Calculated properties

Formula & Space group & System & Theory & Median heat-carrier MFP [nm] & κ-weighted median phonon speed [km s⁻¹] & Median lifetime of the phonons responsible for heat conduction [ps] \\
\hline
Sr$_{2}$YAlS$_{5}$ & Cmc2$_{1}$ & calculated at 600 K & r2SCAN meta-GGA & 7.9 & 2.4 & 3.5 \\
CuMg(SeO$_{4}$)$_{2}$ & P2$_{1}$/c & calculated at 600 K & r2SCAN meta-GGA & 13 & 2.6 & 4.9 \\
CuZnRhO4 & Imma & at 300 K & r2SCAN meta-GGA & 170 & 3.3 & 40 \\
β-GaS & - & calculated at 600 K & r2SCAN+rVV10 & 63 & 2.6 & 19 \\